DFT results

DFT (LDA) predicts that Mn3PtNi4 in Cmmm has a magnetic moment of 1.52 μ_B/atom.
DFT-r2SCAN gives a (10-10)-oriented surface of CdCo2F6 in P-31m (t_film = 17.9 Å) a magnetic moment of 0.67 μ_B/atom.
DFT-HSE06 gives a thin (010)-oriented layer of MgNi5 (about 11 Å thick, with platinum in place of the outermost nickel) a magnetic moment of 0.40 μ_B/atom.
BLYP predicts that VMoSn3Te10 in Cm has a magnetic moment of 0.07 μ_B/atom.
DFT-r2SCAN predicts that a (10-11)-oriented surface of Mn3Sb2 in R-3m (t_film = 4.5 Å) has a magnetic moment of 2.34 μ_B/atom.
DFT-HSE06 gives the (11-20) surface of KHoS2 in R-3m (4.0 Å film) (remark: not the ground state) a magnetic moment of 1.00 μ_B/atom.
DFT-PBEsol gives the (11-20) surface of NaSmTe2 in R-3m (4.5 Å film) a magnetic moment of 1.25 μ_B/atom.
DFT-HSE06 gives LaMn2SiN in Cmcm (remark: not the ground state) a magnetic moment of 1.29 μ_B/atom.
DFT-r2SCAN predicts that NiPdAuZn in Pmmm has a magnetic moment of 0.14 μ_B/atom.
HISS gives CrTeBr in P-1 a magnetic moment of 1.00 μ_B/atom.
r2SCAN+rVV10 predicts that a (100)-oriented surface of Fe8Co2Si in C2/m (t_film = 13.7 Å) has a magnetic moment of 2.27 μ_B/atom.
DFT (LDA) gives AgAuCu2F12 in C2 a magnetic moment of 0.00 μ_B/atom.
DFT (LDA) predicts that a 2D sheet of Li2OsCl6 in R-3 (1-layer) has a magnetic moment of 0.22 μ_B/atom.
OFR2 predicts that NiCo3 in Pm-3m has a magnetic moment of 1.40 μ_B/atom.
HISS predicts that Pu2RuOsB8 in Amm2 (remark: not the ground state) has a magnetic moment of 0.83 μ_B/atom.
DFT-r2SCAN gives BaYb2NiO5 in Immm (remark: 4f moments left out) a magnetic moment of 0.22 μ_B/atom.